α-cristobalite SiO2(101) slab with 4.9 single Si–OH groups per square nanometer of surface, reaction O-Ta(NMe2)4* → O-TaH(NMe2)3* + MeN=CH2 (β-hydride elimination; following O-H* + Ta(NMe2)5 → O-Ta(NMe2)4* + HNMe2; the grafted Ta is bonded to one O of the surface), calculated in a cell of 1.63 square nanometers
functional: HSE06-D3(BJ)//r2SCAN+rVV10
computed thin-slab band gap including surface states before the reaction: 4.72 eV
ε_HOMO of the starting slab relative to the vacuum level: -5.68 eV
slab ε_LUMO referenced to the vacuum level (before reaction): -0.96 eV
computed E_gap (thin slab, incl. surface states, after reaction, any gas product removed): 4.79 eV
highest occupied level of the slab relative to the vacuum level after the reaction and removal of any gaseous product: -5.83 eV
slab LUMO energy relative to vacuum after the reaction step (any gaseous product removed): -1.04 eV